Ba2Mg6In(100) slab (space group C2/m), 21.2 Å thick film; PBEsol; surface energy 0.53 J/m²
Fr2Se3(110) slab (space group Cmc2_1), 19.5 Å thick film; PET-MAD-S 1.6 (machine-learned potential); surface energy 0.21 J/m²